{"compound": "gas-phase ion-pair formation e⁻ + SnH3Ph → SnH2Ph⁺ + H⁻ + e⁻", "method": "CCSD(T)//ωB97X-D3(BJ)", "remark": "not checked against measurements", "thermodynamic threshold energy at 0 K [eV]": 9.25}
{"compound": "fluorinated wurtzite ZnO(10-10), with 11.9 F per nm²", "system": "reaction ZnBr* + F* + SiBr4(g) → ZnBr2* + SiFBr3(g) at a top Zn atom (originally bonded to 4 F and 1 O), 1.34 nm² cell", "method": "HSE06-D3(BJ)//r2SCAN+rVV10", "remark": "not checked against measurements; a state may be metastable; the surface is metastable, as it has a lower form", "ΔE_uptake of the ligand [eV]": -1.11}
{"compound": "HI* + O* → OH* + I* on TaSi2 (10-12), Si-terminated surface", "method": "RPBE//rev-vdW-DF2", "remark": "not checked against measurements; the surface itself rearranges", "reaction energy with each species adsorbed separately [eV]": -0.70}
{"compound": "gas-phase reaction Ge(NMe2)3(OiPr) → Ge(NMe2)2(OiPr) + NMe2", "method": "a collision-limit estimate on ωB97M-V//PBE0-D3(BJ)", "remark": "not checked against measurements", "upper bound on log10(k∞/s⁻¹) at 200 °C": -13.5, "upper bound on log10(k∞/s⁻¹) at 300 °C": -7.6, "upper bound on log10(k∞/s⁻¹) at 400 °C": -3.4}
{"compound": "overlayer of SiCl on Si-terminated Mo5Si3(110)", "system": "simulation cell of 1.01 nm² in the surface plane", "method": "rev-vdW-DF2", "work function at an adsorbate density of 1.0 nm⁻² [eV]": 4.95, "average Bader charge per adsorbate at a coverage of 1.0 nm⁻² [e]": -0.09, "work function at an adsorbate density of 2.0 nm⁻² [eV]": 4.96, "average Bader charge per adsorbate at a coverage of 2.0 nm⁻² [e]": -0.09, "work function at an adsorbate density of 3.0 nm⁻² [eV]": 4.98, "average Bader charge per adsorbate at a coverage of 3.0 nm⁻² [e]": -0.09}
{"compound": "gas-phase dissociation SnH3(NHMe) → SnH3 + NHMe", "method": "ωB97M-V//ωB97X-D3(BJ)", "remark": "not checked against measurements", "D_0 [eV]": 2.78}
{"compound": "bcc Mo Σ5 (310)[001] symmetrical tilt grain boundary with Si impurity", "system": "0.78 nm² per solute atom", "method": "DFT-r2SCAN", "remark": "only its sign was checked against measurements", "Rice-Wang change in cleavage work per impurity atom (negative when embrittling), impurity at its minimum-energy site on either cleaved surface [eV]": -1.02, "work of separation with solute minus that without, per area (solute at the most stable site of either fracture surface) [J/m²]": -0.21}
{"compound": "an isolated pair of neutral O and Re atoms", "system": "lowest electronic state found, head-on collision, by centre-of-mass energy", "method": "scalar-relativistic Hartree-Fock", "remark": "not checked against measurements", "closest-approach distance at 300 eV [angstrom]": 0.680, "closest-approach distance at 1000 eV [angstrom]": 0.4805, "closest-approach distance at 3000 eV [angstrom]": 0.3265}
{"compound": "Ru adatom on a free-standing 1H-WS2 monolayer with two neighbouring V_S2 column vacancies, top and bottom S missing in each", "method": "RPBE on r2SCAN+rVV10 geometries", "remark": "not checked against measurements; assumes that the spin changes freely; leaving the opening costs more", "ΔE‡ for passage through the sheet, relative to the landing site [eV]": 2.13}
{"compound": "amorphous In-Ga-Zn oxide (In:Ga:Zn = 10:1:1)", "system": "O atom (bonded to 2 In and 1 Ga; 3.44 Å from the defect) at an O vacancy holding two H (charge +2; as one H on metal and a hydroxyl; the missing O was bonded to 3 In; nearest metals In at 1.8 Å, In at 2.3 Å, In at 2.3 Å, In at 3.2 Å and In at 3.6 Å)", "method": "DFT-r2SCAN", "remark": "such values missed their lab check; a learned potential made the glass", "C_Q(¹⁷O) [MHz]": 6.04, "electric field gradient asymmetry parameter": 0.67}
{"compound": "Bi adatom on Cu(111)", "system": "adsorbed without reacting with the surface", "method": "r2SCAN+rVV10", "remark": "this method missed its lab check", "energy required to remove the adatom from the surface to vacuum as a free atom [eV]": 2.99}
{"compound": "gas-phase reaction TiCl3(OMe) → TiHCl3 + HCHO", "method": "ωB97M-V//PBE0-D3(BJ)", "remark": "not checked against measurements; the saddle lies below the separated products", "enthalpy of activation at 298 K (one step) [kJ mol⁻¹]": 256.0, "one-step Gibbs energy of the transition state relative to the reactants at 298 K and 1 bar [kJ mol⁻¹]": 256, "one-step Gibbs energy of the transition state relative to the reactants at 500 K and 1 bar [kJ mol⁻¹]": 254, "one-step Gibbs energy of the transition state relative to the reactants at 700 K and 1 bar [kJ mol⁻¹]": 252}
{"compound": "HfZrO4", "space_group": "P-1", "system": "Si on Hf's site, an ordered alloy", "method": "DD-RSH-CAM", "remark": "a charge may not be stable", "acceptor ionization energy (0/-) [eV]": 5.44, "E_c − ε(0/-) [eV]": 1.08, "ε(-/2-) − E_v [eV]": 5.63, "E_c − ε(-/2-) [eV]": 0.88}
{"compound": "amorphous SiO2 with 4.1 OH per 100 Å² of surface", "system": "reaction [CH3O3S]* + MoO2Cl2 → Cl* + [CH3O3S]MoO2Cl at a full inhibitor layer of methanesulfonic acid (bound by MeSO3H + OH* → CH3SO3* + H2O; 3.4 per nm²), less one molecule per cell,, lateral cell area: 1.45 nm²", "method": "r2SCAN+rVV10", "remark": "one patch of a glass that a learned potential made; the slab has a lower form", "Bader charge of the reacting Si atom at the transition state [e]": 3.25, "Bader charge of the reacting O atom at the transition state [e]": -1.45, "Bader charge of the reacting Mo atom at the transition state [e]": 2.56, "Bader charge of the reacting Cl atom at the transition state [e]": -0.68}
{"compound": "ZnGaInO4", "space_group": "P2/m", "system": "Os substituting for Ga (OsGa), chemically ordered cations, lowest-energy relaxed structure in each charge state", "method": "DFT-HSE06", "remark": "not checked against measurements", "defect relaxation volume in charge state +3 at E_F = E_VBM [Å^3]": 16.2, "relaxation volume in charge state +3 with the Fermi level at the conduction band minimum [Å^3]": 27.3}
{"compound": "pristine Ru(0001) surface", "system": "reaction TiCl2* → TiCl* + Cl* (further dissociation; following TiCl4 → TiCl3* + Cl* and then TiCl3* → TiCl2* + Cl*; the grafted Ti is bonded to four Ru of the surface), 1.01 nm² slab cell", "method": "transition-state theory on RPBE//r2SCAN+rVV10", "remark": "not checked against measurements", "log10[k(100 °C)/s⁻¹]": 2.3, "log10[k(200 °C)/s⁻¹]": 4.5, "log10[k(300 °C)/s⁻¹]": 5.9, "log10[k(400 °C)/s⁻¹]": 6.9}
{"compound": "corundum (Al2O3)", "system": "Al vacancy (VAl), q = 0, S = 3/2, approximately C3 symmetry", "method": "DFT-HSE06", "remark": "the ground state is unsure", "spin population summed over all Al atoms [electrons]": -0.04, "spin population summed over all O atoms [electrons]": 3.04}
{"compound": "hydroxylated HfO2 (monoclinic) (-111), 2.3 terminal + 2.3 bridging OH/nm^2", "system": "reaction O-H* + Ti(OiPr)4 → O-Ti(OiPr)3* + iPrOH (first ligand exchange), 1.31 nm² slab cell", "method": "r2SCAN+rVV10", "Bader charge of the reacting H atom at the transition state [e]": 0.64, "Bader charge of the reacting Ti atom at the transition state [e]": 2.33}
{"compound": "2H-WSe2", "space_group": "P63/mmc", "system": "Ge substituting for W (GeW)", "method": "DD-RSH-CAM", "ZPL for capture of a valence-band hole (initial charge state -2) [eV]": 0.89, "relaxation energy E_rel (hole capture, initial charge -2) [eV]": 0.05, "luminescence band maximum for radiative capture of a hole by the defect with charge -2 [eV]": 0.83, "PL FWHM (300 K, hole capture, initial charge -2) [eV]": 0.13}
{"compound": "MoOCl2⁻ + O dissociation channel of electron attachment to an isolated MoO2Cl2 molecule", "method": "CCSD(T)//ωB97X-D3(BJ)", "remark": "not checked against measurements; some of this molecule's thresholds have a large triples correction", "thermodynamic threshold energy at 0 K [eV]": 4.02}
{"compound": "a-InZnO (In:Zn = 1:1)", "system": "O atom (neighbours In at 2.15 Å (which has 5 O), In at 2.21 Å (6 O), In at 2.26 Å (6 O), In at 2.45 Å (5 O)), melt-quench model no. 2, without defects", "method": "LAK ΔSCF on r2SCAN geometries", "remark": "not checked against measurements; a learned potential made the glass", "ΔBE(O 1s) relative to the O mean in the defect-free film [eV]": -0.17}
{"compound": "acac adsorbed on Co/Si-terminated CoSi(100)", "system": "acac: acetylacetonate", "method": "r2SCAN+rVV10//rev-vdW-DF2", "remark": "the same calculation in rev-vdW-DF2 missed its lab check; the slab's lower magnetic state isn't used", "energy of formation from CH4(g), H2O(g) and H2(g) [eV]": 4.05}
{"compound": "graphene-supported Mg_5 cluster", "system": "most stable cluster geometry obtained, surface reaction not included", "method": "DFT-PBEsol", "remark": "the same calculation in r2SCAN+rVV10 missed its lab check; a larger cell may hold a lower, longer shape", "per-atom dissociation energy of the supported cluster into isolated adatoms [eV]": 0.50, "E_(N−1) + E_1 − E_N (adsorbed clusters and isolated adatom) [eV]": 0.75, "energy per atom above the bulk-metal reference [eV]": 1.16, "binding energy per atom relative to free atoms (positive = bound) [eV]": 0.55, "fragmentation energy, N → 3 + 2 atoms, both fragments adsorbed [eV]": 1.65}
{"compound": "H-terminated Ge(100)-(2×1), one H per surface dimer atom", "system": "reaction Ge-H* + SiH3Cl → Ge-SiH3* + HCl, A = 1.28 nm², P = 10 Pa", "method": "transition-state theory on optB88-vdW//r2SCAN+rVV10", "remark": "r2SCAN+rVV10 missed its lab check on sticking probabilities; with estimated vibrations", "log10(k/s⁻¹) from the adsorbed state at 250 °C": -1.7}
{"compound": "Ta_Nb defect at the (11-20) 180° domain wall in R3c LiNbO3", "system": "for the Y wall, with a charge-0 defect at (0.5, 0.5, 0.5) in rhombohedral coordinates of the non-polar parent and a wall defect density of 1 per 82 Å²", "method": "LDA on r2SCAN+rVV10 geometries", "remark": "not checked against measurements", "energy barrier for the domain wall to step through the defect in the easier direction [eV]": 0.122, "E_a for the wall step through the defect, harder direction [eV]": 0.122, "overall energy barrier for the domain wall to pass the defect, easier direction [eV]": 0.168, "highest overall energy barrier for domain-wall motion past the defect in the harder direction [eV]": 0.169, "domain-wall motion barrier without the defect, for the same wall area [eV]": 0.141}
{"compound": "a-Ta2O5 (4.7 OH/nm²) bearing O-MoO2Cl* from O-H* + MoO2Cl2 → O-MoO2Cl* + HCl", "system": "reaction MoO2Cl* + H2 → MoHOCl(OH)*, A = 1.27 nm², P = 10 Pa", "method": "transition-state theory on r2SCAN+rVV10", "remark": "not checked against measurements; one patch of a glass that a learned potential made; the adsorbed and transition states count from slightly different forms of the surface; the precursor's own reaction is doubtful; the reference surface relaxed to a lower form; the slab has a lower form; with estimated vibrations", "log10(A / s⁻¹) for the reaction from the adsorbed state at 250 °C": 10.6, "log10(k/s⁻¹) from the adsorbed state at 250 °C": -3.7}
{"compound": "the gas-phase dissociation HiPr-fmd → iPr-fmd + H", "system": "parent molecule: N,N'-diisopropylformamidine", "method": "r2SCAN-D4//ωB97X-D3(BJ)", "remark": "not checked against measurements", "D_0 [eV]": 3.86}
{"compound": "the gas-phase dissociation WH2Cl4 → WHCl4 + H", "method": "CCSD(T)//ωB97X-D3(BJ)", "remark": "not checked against measurements", "D_0 [eV]": 2.02}
{"compound": "otherwise clean GaN(10-10) surface", "system": "reaction CH3* + H* → CH4(g) (recombinative desorption) at two bonded surface atoms (Sc-CH3 and N-H), 1.32 nm² slab cell", "method": "r2SCAN+rVV10", "zero-point correction to the activation barrier [eV]": -0.07, "zero-point energy correction to the reaction energy to the separated products [eV]": 0.01}
{"compound": "gaseous GeH2MeCl", "system": "name: chloro(methyl)germane", "method": "CCSD(T)//ωB97X-D3(BJ)", "remark": "not checked against measurements", "ionisation energy (vertical) [eV]": 10.96, "adiabatic ionization energy [eV]": 10.30}
{"compound": "bixbyite In2O3", "system": "Co substituting for In (CoIn), charge +1, spin 1/2, on the In site with 6 O at a mean 2.18 Å, about S6 symmetry, nucleus: In with 6 O at 2.11 to 2.22 Å, 3.82 Å from the atom with the most spin, mean of 6 alike", "method": "PBEsol on HSE06 geometries", "remark": "the isotropic part lacks core polarization", "isotropic hyperfine coupling constant a_iso for ¹¹⁵In [MHz]": 4.39, "anisotropic ¹¹⁵In hyperfine interaction constant b (A∥ = a + 2b) [MHz]": 0.91}
{"compound": "TiO2:Al (rutile, 4 Al_Ti + 2 V_O in 8 f.u.)", "system": "most stable ordering identified (P1), optimized at zero stress, undistorted rutile axes labeled so that a ≤ b", "method": "PBEsol on r2SCAN+rVV10 geometries", "remark": "not checked against measurements; the rutile cell is probably only metastable", "average oxygen Born charge along a [e]": -2.34, "mean Born effective charge Z*_bb of O [e]": -2.36, "mean Born effective charge Z*_cc of O [e]": -2.58}